First-principles data

r2SCAN+rVV10 predicts that the reaction [C4H7O]* + Mo(PhEt)2 → [C4H7O]Mo(PhEt)* + PhEt (Mo(PhEt)2 = bis(ethylbenzene)molybdenum) at a full inhibitor layer of butanal (bound by butanal → C4H7O* + ½ H2; 5.6 per nm²), less one molecule per cell, on clean TiN(100) surface (surface cell area 1.78 nm²) (remark: not checked against measurements; from a constrained structure, not a true saddle; the true top may be higher) has a transition-state energy referenced to the reactants at infinite separation of 0.53 eV.

r2SCAN+rVV10 predicts that the reaction N-H* + Hf(NMe2)4 → N-Hf(NMe2)3* + HNMe2 (Hf(NMe2)4 = tetrakis(dimethylamido)hafnium) at a full inhibitor layer of (3-aminopropyl)triethoxysilane (bound by APTES → SiC9H22NO3* + H*; 1.7 per nm²) on amorphous Si3N4 with 4.3 NH2 and 4.3 NH per nm² (1.16 nm² cell) (remark: an unconfirmed saddle; one patch of a glass that a learned potential made; the reference layer relaxed to a lower form; the slab has a lower form) has a d_short(H-N) of the reacting pairs at the TS of 1.20 Å, a reacting H-N distance at the transition state (longer of two) of 1.41 Å, a d_short(Hf-N) of the reacting pairs at the TS of 2.35 Å and a reacting Hf-N distance at the transition state (longer of two) of 2.36 Å.

transition-state theory on optB88-vdW//r2SCAN+rVV10 predicts that the reaction O-[C2H6ClSi]* + Hf(NMe2)4 → O-Hf(NMe2)3* + [C2H6ClSi]NMe2 (Hf(NMe2)4 = tetrakis(dimethylamido)hafnium) at a full inhibitor layer of dichlorodimethylsilane (bound by SiMe2Cl2 + H* → SiC2H6Cl* + HCl; 3.3 per nm²) on a-HfO2 with a surface OH coverage of 6.7 per nm² (1.19 nm² slab cell, gas phase at 10 Pa) (remark: not checked against measurements; a higher saddle may lie on the way; an unconfirmed saddle; one patch of a glass that a learned potential made; other bonds change too; the separated products may be too high; with estimated vibrations) has a log10(net TOF / s⁻¹) at 150 °C, without competing reactions of -14.0, a log10(net TOF / s⁻¹) at 250 °C, without competing reactions of -12.2 and a log10(net TOF / s⁻¹) at 350 °C, without competing reactions of -11.0.

transition-state theory on rev-vdW-DF2//r2SCAN+rVV10 predicts that the reaction Hf(MeCp)2Me2 → C14H19Hf* + H* (by C-H scission; Hf(MeCp)2Me2 = dimethylbis(methylcyclopentadienyl)hafnium) at a full inhibitor layer of acetic acid (bound by AcOH → C2H3O2* + ½ H2; 7.4 per nm²) on clean W(110) surface (1.48 nm² slab cell, gas phase at 10 Pa) (remark: not checked against measurements; from a constrained structure, not a true saddle; the inhibitors move aside, over an unknown barrier; with estimated vibrations) has a log10 of the reaction probability at 250 °C of -49.2.

optB88-vdW//r2SCAN+rVV10 predicts that H2 adsorbed on a full inhibitor layer of dichlorodimethylsilane (bound by SiMe2Cl2 + H* → SiC2H6Cl* + HCl; 2.8 per nm²) on a-SiO2 with a surface OH coverage of 4.1 per nm² (surface cell area 1.45 nm²) (remark: r2SCAN+rVV10 missed its lab check on layers' densities and losses; one patch of a glass that a learned potential made; the slab has a lower form) has a molecular E_ads, negative for exothermic adsorption of -0.11 eV.

transition-state theory on optB88-vdW//r2SCAN+rVV10 predicts that the reaction Ru(cymene)(C6H7)* + H2 → RuH(C6H7)(cymene·H)* on Cu2O(100) with 5.6 bridging OH per nm² (a model of copper's native oxide), carrying the product of Ru(cymene)(chd) → C16H21Ru* + H* (by C-H scission, and then H2O leaves to the gas, taking the surface's OH with it) (1.43 nm² slab cell, gas phase at 10 Pa) (remark: not checked against measurements; a lower path may exist; the precursor's own reaction is doubtful; the product can fall back, so it assumes a further step that takes 1 s; with estimated vibrations) has a log10(net TOF / s⁻¹) at 150 °C, without competing reactions of -22.2, a log10(net TOF / s⁻¹) at 250 °C, without competing reactions of -19.9, a log10(net TOF / s⁻¹) at 350 °C, without competing reactions of -18.4 and a log10(net TOF / s⁻¹) at 450 °C, without competing reactions of -17.2.

r2SCAN+rVV10 predicts that tricarbonyl(1,3-cyclohexadiene)ruthenium adsorbed on a full inhibitor layer of aniline (bound by aniline → C6H6N* + ½ H2; 1.9 per nm²), less one molecule per cell, on bare Ru(0001) (1.57 nm² cell) has a smallest adsorbate–substrate Ru–Ru separation of 2.64 Å.

transition-state theory on r2SCAN+rVV10 gives the reaction Hf(NMe2)4 → Hf(NMe2)3* + NMe2* (Hf(NMe2)4 = tetrakis(dimethylamido)hafnium) at a full inhibitor layer of butyltrihydroxysilane (bound by Si(nBu)(OH)3 → SiC4H11O3* + ½ H2; 5.4 per nm²) on clean Cu(111) surface (1.48 nm² slab cell, gas phase at 10 Pa) (remark: not checked against measurements; a surface atom is drawn up, over an unknown barrier; from a constrained structure, not a true saddle; its electronic state is in doubt; the final products' energy is unknown; the reference layer relaxed to a lower form; with estimated vibrations) a log10(net TOF / s⁻¹) at 150 °C, without competing reactions of -47.1, a log10(net TOF / s⁻¹) at 250 °C, without competing reactions of -39.1 and a log10(net TOF / s⁻¹) at 350 °C, without competing reactions of -33.7.

r2SCAN+rVV10 gives the reaction O-H* + MoO2(acac)2 → O-MoO2(acac)* + Hacac (MoO2(acac)2 = bis(acetylacetonato)dioxomolybdenum) at a full inhibitor layer of aniline (bound by aniline + OH* → C6H6N* + H2O; 4.5 per nm²) on amorphous Al2O3 with 7.2 OH per nm² (1.11 nm² cell) (remark: not checked against measurements; a surface atom is drawn up, over an unknown barrier; crowded by its periodic images; from a constrained structure, not a true saddle; one patch of a glass that a learned potential made; the slab has a lower form) an Ea from the adsorbed state of 5.08 eV.

transition-state theory on optB88-vdW//r2SCAN+rVV10 gives the reaction O-H* + Ru(EtCp)2 → O-Ru(EtCp)* + EtCpH (Ru(EtCp)2 = bis(ethylcyclopentadienyl)ruthenium) at a full inhibitor layer of (dimethylamino)trimethylsilane (bound by SiMe3(NMe2) + H* → SiC3H9* + C2H7N; 3.3 per nm²), less one molecule per cell, on Si0.5Ge0.5(100) with OH on each dimer's Si and H on its Ge, on alternate sides of the row (1.22 nm² slab cell, gas phase at 10 Pa) (remark: not checked against measurements; one random arrangement of the alloy; with estimated vibrations) a log10(net TOF / s⁻¹) at 150 °C, without competing reactions of -14.3, a log10(net TOF / s⁻¹) at 250 °C, without competing reactions of -11.6 and a log10(net TOF / s⁻¹) at 350 °C, without competing reactions of -10.1.

transition-state theory on rev-vdW-DF2//r2SCAN+rVV10 predicts that the reaction Ru(EtCp)(dmpd) → Ru(EtCp)* + dmpd* (Ru(EtCp)(dmpd) = (2,4-dimethylpentadienyl)(ethylcyclopentadienyl)ruthenium) on clean Pt(111) surface (1.07 nm² slab cell, gas phase at 10 Pa) (remark: this method missed its lab check on sticking probabilities; a higher saddle may lie on the way; crowded by its periodic images; its electronic state is in doubt; the adsorbed molecule has a nearly broken bond; the saddle may be that of another motion; with estimated vibrations) has a log10(net TOF / s⁻¹) at 150 °C, without competing reactions of -1.9, a log10(net TOF / s⁻¹) at 250 °C, without competing reactions of 1.1, a log10(net TOF / s⁻¹) at 350 °C, without competing reactions of 2.5 and a log10(net TOF / s⁻¹) at 450 °C, without competing reactions of 2.4.

transition-state theory on rev-vdW-DF2//r2SCAN+rVV10 gives the reaction Mo(CO)6 → Mo(CO)5* + CO on GaN(0001), with OH on three in four of the top Ga atoms and H2O on the rest (1.05 nm² cell, gas at 10 Pa) (remark: this method missed its lab check on sticking probabilities; the polar slab has an unscreened field; the slab has a lower form) a log10(net TOF / s⁻¹) at 150 °C, without competing reactions of -14.1, a log10(net TOF / s⁻¹) at 250 °C, without competing reactions of -11.4, a log10(net TOF / s⁻¹) at 350 °C, without competing reactions of -9.5 and a log10(net TOF / s⁻¹) at 450 °C, without competing reactions of -8.2.

r2SCAN+rVV10 gives the reaction Ru(acac)2(CO)2 → RuC12H14O6* (in which the surface's O-H bond parts; Ru(acac)2(CO)2 = bis(acetylacetonato)dicarbonylruthenium) on native oxide of Co metal (wurtzite CoO(0001) model, 5.7 bridging OH groups per nm²) (surface cell area 1.40 nm²) (remark: this method missed its lab check on barriers) a transition-state energy referenced to the reactants at infinite separation of -0.10 eV.

optB88-vdW//r2SCAN+rVV10 gives the reaction Ru(dmbd)(CO)3 → RuC9H10O3* (in which its C bonds to the surface's N; Ru(dmbd)(CO)3 = tricarbonyl(2,3-dimethylbutadiene)ruthenium) on uncovered cubic TaN(100) in a distorted form (surface cell area 1.54 nm²) (remark: r2SCAN+rVV10 missed its lab check on barriers; a structure isn't fully relaxed; includes a rearrangement of the surface; its electronic state is in doubt; the adsorbed molecule has a nearly broken bond; the ideal slab's distortion is peculiar to this cell) an Ea from the adsorbed state of 1.47 eV.

transition-state theory on optB88-vdW//r2SCAN+rVV10 predicts that bis(ethylcyclopentadienyl)ruthenium adsorbed on a full inhibitor layer of pyridine (bound by pyridine → pyridine*; 1.9 per nm²), less one molecule per cell, on disordered RuO2 adlayer on Ru(0001) with surface OH coverage of 3.8 per nm² (model of native RuOx on Ru) (1.57 nm² slab cell, gas phase at 10 Pa) (remark: not checked against measurements; its electronic state is in doubt; one patch of a glass that a learned potential made; with estimated vibrations) has a log10 of the equilibrium fractional coverage by the intact molecule at 250 °C, ignoring reactions of 0.0.

HSE06-D3(BJ)//r2SCAN+rVV10 with a ωB97M-V cluster correction predicts that the reaction Ge-H* + MoO2Cl2 → Ge-MoO2Cl* + HCl on Ge(100)-(2×1) with H-Ge-Ge-H surface dimers (one H per dimer atom) (surface cell area 1.28 nm²) (remark: r2SCAN+rVV10 missed its lab check on barriers) has a transition-state energy referenced to the reactants at infinite separation of 0.67 eV.

transition-state theory on optB88-vdW//r2SCAN+rVV10 gives MoCl5 adsorbed on a full inhibitor layer of aniline (bound by aniline + OH* → C6H6N* + H2O; 4.9 per nm²) on hydroxylated w-ZnO(0001) with 5.6 bridging OH nm⁻² (surface cell area 1.44 nm²) (remark: not checked against measurements; the adsorbed precursor is ionized, so this holds only at about one per cell; the polar slab has an unscreened field; with estimated vibrations) an activation energy for molecular desorption from the Arrhenius equation at 400 °C of 0.88 eV, a log10[k_des,mol (s⁻¹)] at 250 °C of 8.0, a log10[k_des,mol (s⁻¹)] at 400 °C of 9.9 and a log10[k_des,mol (s⁻¹)] at 550 °C of 11.1.

r2SCAN+rVV10 predicts that the reaction Hf(NMe2)4 → C8H23HfN4* + H* (by C-H scission, on the surface's metal atoms; Hf(NMe2)4 = tetrakis(dimethylamido)hafnium) on bare β-Mo2N(001) (1.44 nm² cell) (remark: this method missed its lab check on barriers; r2SCAN+rVV10's magnetism here may be an artefact; the slab has a lower form) has an Ea from the adsorbed state of 0.60 eV and a transition-state energy referenced to the reactants at infinite separation of -3.52 eV.

transition-state theory on optB88-vdW//r2SCAN+rVV10 gives the reaction MoO2(acac)* + H2 → (MoO2(acac)·H2)* (with its H-H bond parted) on hydroxylated monoclinic ZrO2(-111), with 4.5 bridging OH per nm², carrying the product of O-H* + MoO2(acac)2 → O-MoO2(acac)* + Hacac (1.33 nm² slab cell, gas phase at 10 Pa) (remark: not checked against measurements; a lower path may exist; with estimated vibrations) a log k (base 10, k in s⁻¹) for the surface reaction from the adsorbed state at 250 °C of -6.9.

rev-vdW-DF2//r2SCAN+rVV10 predicts that the reaction O-H* + Ru(dmbd)(CO)3 → O-Ru(CO)3(dmbd·H)* (Ru(dmbd)(CO)3 = tricarbonyl(2,3-dimethylbutadiene)ruthenium) on amorphous Si2N2O (1.7 NH2/nm², 3.4 OH/nm², 3.4 NH/nm²) (surface cell area 1.18 nm²) (remark: r2SCAN+rVV10 missed its lab check on barriers; its edge-sharing tetrahedra may be unusually reactive; one patch of a glass that a learned potential made; the slab has a lower form) has an Ea from the adsorbed state of 2.11 eV and a transition-state energy referenced to the reactants at infinite separation of 1.41 eV.

optB88-vdW//r2SCAN+rVV10 predicts that the reaction MoCl5 → MoCl4* + Cl* on H/Co(0001) (θ = 1 ML, fcc hollows) (surface cell area 0.84 nm²) (remark: not checked against measurements; a product has no bond to the surface, and might desorb) has an energy change of reaction from isolated reactants to adsorbed products of -0.06 eV.